When the noncentrosymmetric orthorhombic Pca2₁ polymorph of HfO₂ (coherent (nucleation-free) switching with polar-spacer role reversal, (101) film, -3% biaxial strain) is calculated with HSE06 on r2SCAN+rVV10 geometries (remark: not checked against measurements; may be too low, as this method's own top may lie elsewhere), the polarization switching barrier is 8.8 meV per formula unit. When polar orthorhombic (Pca21) ZrO2 with Gd on 6.25% of the cation sites and compensating vacancies on 1.56% of the O sites ((001) film at +2% biaxial strain, one quasi-random Zr30Gd2O63 cell, lowest unconstrained path found for polarization reversal in 32 formula units) is calculated with r2SCAN+rVV10 (remark: not checked against measurements; the path passes a structure below both polar states), the polarization switching barrier is 10.7 meV per formula unit. When polar orthorhombic (Pca21) Hf₀.₅Zr₀.₅O₂ with La on 6.25% of the cation sites and compensating vacancies on 1.56% of the O sites ((001)-oriented film at -1% epitaxial strain, biaxial, one Hf₁₅Zr₁₅La₂O₆₃ special quasirandom structure, uniform switching in which polar layers become spacers and vice versa) is calculated with r2SCAN+rVV10 (remark: not checked against measurements), the polarization switching barrier is 59.3 meV per formula unit, the energy offset of the reversed-polarization state from the starting state, without dopant migration is 36.6 meV per formula unit and the ½ΔP on switching, c-axis component is 50.1 μC/cm2. When wurtzite Al0.83Sc0.17N with Lu on 8.33% of the cation sites (stress-free, one quasi-random Al36Sc8Lu4N48 cell, lowest unconstrained path found for polarization reversal in 48 formula units) is calculated with r2SCAN+rVV10 (remark: not checked against measurements), the polarization switching barrier is 66.5 meV per formula unit. When carbon-doped HfO₂ in the polar Pca2_1 phase, C on 6.25% of cation sites (zero external stress, single Hf₃₀C₂O₆₄ SQS cell, concerted ferroelectric switching via tetragonal geometry) is calculated with HSE06 on r2SCAN+rVV10 geometries (remark: not checked against measurements; the tetragonal structure is no minimum here, so the path may pass by others), the polarization switching barrier is 103.7 meV per formula unit. When Sc-substituted wurtzite GaN (25% cation-site substitution) ((0001) epitaxial film, biaxial strain of +1%, alloy modelled by one Ga₃₆Sc₁₂N₄₈ SQS, spatially uniform P reversal passing through hexagonal BN-like layers) is calculated with HSE06 on r2SCAN+rVV10 geometries (remark: not checked against measurements), the polarization switching barrier is 340.4 meV per formula unit. We ran PBEsol on In-substituted wurtzite AlN (8.33% cation-site substitution) ((0001) film under +1% biaxial strain, one quasirandom Al₄₄In₄N₄₈ supercell, lowest of the unconstrained polarization-reversal paths found, 48 f.u. reversed) (remark: not checked against measurements) and found that its polarization switching barrier is 87.1 meV per formula unit. When oxygen-deficient ferroelectric o-phase Hf₀.₂₅Zr₀.₇₅O₂ (Pca2_1), uncompensated, O-site vacancy fraction 3.12% (stress-free, single Zr₂₄Hf₈O₆₂ special quasirandom structure, lowest-barrier path found without constraints for polarization reversal in 32 formula units) is calculated with PBEsol (remark: not checked against measurements; its saddle is one of uniform reversal; a path that begins at a vacancy wasn't tried), the polarization switching barrier is 49.7 meV per formula unit. When silicon-doped HfO₂ in the polar Pca2_1 phase, Si on 6.25% of cation sites ((001)-oriented film at -2% epitaxial strain, biaxial, one Hf₃₀Si₂O₆₄ special quasirandom structure, uniform switching in which polar layers become spacers and vice versa) is calculated with r2SCAN (remark: not checked against measurements), the polarization switching barrier is 56.5 meV per formula unit, the energy offset of the reversed-polarization state from the starting state, without dopant migration is 0.0 meV per formula unit and the ½ΔP on switching, c-axis component is 47.5 μC/cm2. We ran LDA on polar orthorhombic (Pca21) Hf0.5Zr0.5O2 with C on 3.12% of the cation sites (stress-free, one quasi-random Zr16Hf15CO64 cell, lowest unconstrained path found for polarization reversal in 32 formula units) (remark: not checked against measurements) and found that its polarization switching barrier is 70.9 meV per formula unit. We ran r2SCAN+rVV10 on polar orthorhombic (Pca21) Hf0.5Zr0.5O2 with Ce on 6.25% of the cation sites ((111) film at -2% biaxial strain, one quasi-random Hf15Zr15Ce2O64 cell, lowest unconstrained path found for polarization reversal in 32 formula units) (remark: not checked against measurements) and found that its polarization switching barrier is 26.9 meV per formula unit. When HfO₂ in the polar orthorhombic Pca2_1 structure with Al replacing 6.25% and Sc replacing 6.25% of the cations, charge-balanced by vacancies on 3.12% of the O sites (zero external stress, single Hf₂₈Al₂Sc₂O₆₂ SQS cell, concerted ferroelectric switching via tetragonal geometry) is calculated with LDA (remark: not checked against measurements; the tetragonal structure is distorted), the polarization switching barrier is 26.8 meV per formula unit, the energy offset of the reversed-polarization state from the starting state, without dopant migration is -5.9 meV per formula unit and the ½ΔP on switching, c-axis component is 43.6 μC/cm2. When Hf₀.₅Zr₀.₅O₂ in the polar orthorhombic Pca2_1 structure with Gd replacing 6.25% and Ce replacing 3.12% of the cations, charge-balanced by vacancies on 1.56% of the O sites (stress-free, single Zr₁₅Hf₁₄Gd₂CeO₆₃ special quasirandom structure, lowest-barrier path found without constraints for polarization reversal in 32 formula units) is calculated with r2SCAN (remark: not checked against measurements), the polarization switching barrier is 34.3 meV per formula unit. When polar orthorhombic (Pca21) ZrO2 with Sr on 3.12% of the cation sites and compensating vacancies on 1.56% of the O sites ((001) film at 0% biaxial strain, one quasi-random Zr31SrO63 cell, lowest unconstrained path found for polarization reversal in 32 formula units) is calculated with HSE06 on r2SCAN+rVV10 geometries (remark: not checked against measurements), the polarization switching barrier is 34.6 meV per formula unit. When ZrO₂:(Lu,Nb) in the polar Pca2₁ phase, on 3.12% and 3.12% of cation sites respectively (stress-free, single Zr₃₀LuNbO₆₄ special quasirandom structure, lowest-barrier path found without constraints for polarization reversal in 32 formula units) is calculated with PBEsol (remark: not checked against measurements), the polarization switching barrier is 34.5 meV per formula unit. When polar orthorhombic (Pca21) HfO2 with La on 6.25% of the cation sites, Y on 6.25% of the cation sites and compensating vacancies on 3.12% of the O sites (stress-free, one quasi-random Hf28La2Y2O62 cell, uniform polarization reversal with the polar and spacer layers swapping roles) is calculated with PBEsol (remark: not checked against measurements), the polarization switching barrier is 65.1 meV per formula unit, the energy offset of the reversed-polarization state from the starting state, without dopant migration is 52.5 meV per formula unit and the ½ΔP on switching, c-axis component is 42.4 μC/cm2.